Simulation summary

a-Al<sub>2</sub>O<sub>3</sub> surface, F surface density 7.2 nm⁻², reaction AlH* + 2 F* → Al vacancy + AlHF2(g) at a top Al atom (originally bonded to 2 O and 2 F), cell area 1.11 nm² / ωB97M-V//r2SCAN+rVV10 (remark: not checked against measurements; one patch of a glass that a learned potential made; the surface is metastable, as it has a lower form) / E<sub>des</sub> of the etch product: 2.97 eV
chlorinated (-111) facet of m-HfO<sub>2</sub> carrying 9.2 Cl per square nanometre, reaction Hf(dmae)* + 3 Cl* → Hf vacancy + HfCl3(dmae)(g) (dmae = 2-dimethylaminoethoxide) at a top Hf atom (originally bonded to 4 O and 3 Cl), cell area 1.31 nm² / r2SCAN+rVV10 (remark: not checked against measurements; includes the strain of a crowded layer; may include a rearrangement of the surface) / E<sub>des</sub> of the etch product: 2.08 eV
α-AlF<sub>3</sub>(01-12) with an added AlF<sub>3</sub> monomer, reaction Al(hfac)3* → Al(hfac)3(g) at the added Al atom (originally bonded to 5 F), cell area 1.92 nm² / rev-vdW-DF2//r2SCAN+rVV10 (remark: not checked against measurements; a state may be metastable) / E<sub>des</sub> of the etch product: 2.52 eV